Simulation summary

* 2H-NbS2 (P63/mmc), point defect As_{S}, 1 in 16: r²SCAN+D3(BJ) substitution energy E_sub 1.94 eV
* Pd6Ga8Al (R-3), (10-11) surface, 11.7 Å film: DFT-PBEsol surface energy per unit area 1.37 J/m²
* Ba6Cu3Al2Ga19 (P1), close pair: rev-vdW-DF2 (remark: doubtful) DOS within ~0.4 eV of E_F 0.349 states/eV per atom
* MgPd2Ag6(001) slab (C2/m), 6.0 Å film: MACE-MPA-0 (machine-learned potential) surface energy per unit area 0.91 J/m²
* Pb2CdTe3(001) slab (Immm), 13.2 Å film: SCAN+rVV10 E_vac − E_VBM 4.64 eV
* Ti2FeAl3 (P63/mmc): DFT (r2SCAN) DOS within ~0.4 eV of E_F 0.757 states/eV per atom, spin polarization ratio near the Fermi energy -0.49 %, largest on-site spin moment 1.957 μB
* CsLiCu2Br4 (I222), point defect V_{Cu}^{0}, 32-atom cell: hybrid DFT (HSE06) computed largest E_g near the Fermi energy 3.096 eV, computed occupied-unoccupied gap 0.717 eV, largest on-site spin moment 0.616 μB
* Pt4S3Se3Te2 (P1), point defect As_{Te} (site 1 of 2), 1 in 4: r²SCAN+D3(BJ) a-axis length 3.723 Å, b lattice parameter 6.467 Å, c lattice constant 10.74 Å, mean distance between the dopant and its 3 nearest neighbours 2.507 Å, per-atom volume change ΔV/V_0 -3.574 %
* CdIn4As4Se (R3m), (11-20) surface, 6.5 Å film: DFT (LDA) (remark: doubtful: it includes the strain energy of another functional's geometry) surface energy per unit area 0.63 J/m²
* EuZn2SiGe (Cmcm): hybrid DFT (HSE06) DOS within ~0.4 eV of E_F 0.218 states/eV per atom, spin polarization ratio near the Fermi energy 20.21 %, largest on-site spin moment 6.954 μB
* HfZrSe4I4 (P1): r²SCAN+D3(BJ) enthalpy of formation -1.16 eV/atom
* MgCd2S2Te (P3m1): DFT-PBEsol (remark: without LO-TO splitting) top zone-centre optical mode 297 cm⁻¹
* TiV5Sb2 (P-4m2), point defect Sb_{Ti}^{0}, 32-atom cell: HSE12s DOS within ~0.4 eV of E_F 0.502 states/eV per atom
* Co2Al3Ga (Pn-3m): BEEF-vdW enthalpy of formation -0.23 eV/atom
* Pb12S10TeSe (C2/m): DFT-PBEsol mixing enthalpy with respect to C2/m Pb6S5Te and C2/m Pb6S5Se 0.401 meV per atom
* PtCu3(0001) slab (P63/mmc), 10.6 Å film: DFT (r2SCAN) mean nearest-neighbour distance 2.571 Å, film thickness t from the outermost nuclear positions 8.460 Å, shortest interatomic distance 2.558 Å
* GaAl4PAs4(010) slab (Cm), 6.0 Å film: GAM computed band-gap energy 0.61 eV
* Ag2SiTe3 (Cc): DFT-PBEsol (remark: without LO-TO splitting) top zone-centre optical mode 360 cm⁻¹
* AlSI (Pmn21): BEEF-vdW V/N 32.7 Å^3/atom
* ZrTiTe4 (P2/m), Fe substituting for Ti, 1 in 4: rVV10 substitution energy E_sub 2.50 eV
* Pd2SeS (P42): HSEsol computed band-gap energy 0.49 eV
* CsHS2O7 (P-1), point defect P_{O} (site 7 of 7), 1 in 28: DFT (r2SCAN) substitution energy E_sub 3.63 eV
* MgCd2ZnSe4 (Pm), neutral Zn-on-Mg antisite, 32-atom cell: BLYP+D3(BJ) computed largest E_g near the Fermi energy 1.092 eV, computed occupied-unoccupied gap 1.092 eV
* Ca2PdAu(110) slab (Fm-3m), 12.5 Å film: hybrid DFT (HSE06) (remark: doubtful: it includes the strain energy of another functional's geometry) surface energy per unit area 0.66 J/m²
* La2Cu2Ga (C2/m), point defect V_{La}^{0}, 35-atom cell, from the pure elements: MACE-MPA-0 (machine-learned potential) (remark: doubtful: it relaxed to a cell whose proportions differ from the given one's by over 8%) E_form 1.80 eV
* RuIr3 (P4/mmm), (110) surface, 7.6 Å film: mBEEF DOS within ~0.2 eV of E_F 1.420 states/eV per atom
* MgCu5(100) slab (C2/m), 11.6 Å film: r²SCAN+rVV10 vacuum work function 4.41 eV
* NiAs-type CoS: PBEsol+DMFT maximum dynamically screened moment of a d shell in the paramagnetic state 0.286 μB, largest equal-time local magnetic moment of any d shell 1.415 μB, QP mass enhancement 1.591
* Pd7CuAs2(100) slab (I4/mmm), 4.0 Å film: optB88-vdW (remark: doubtful: it includes the strain energy of another functional's geometry) surface energy per unit area 1.32 J/m²
* Cr2CoB2 (P4/mbm), neutral B vacancy, 40-atom cell: hybrid DFT (HSE06) DOS within ~0.4 eV of E_F 0.218 states/eV per atom, spin polarization ratio near the Fermi energy 7.24 %, total spin magnetic moment of the cell 42.08 μB, largest on-site spin moment 2.042 μB
* La2CoIr3 (R-3m): DFT-PBEsol v_L (polycrystal) 4.267 km/s, polycrystalline shear wave velocity 2.058 km/s, elastic Debye temperature θ_D 264.0 K
* Ga7N2P3As2 (P1): hybrid DFT (HSE06) computed largest E_g near the Fermi energy 0.659 eV, computed occupied-unoccupied gap 0.659 eV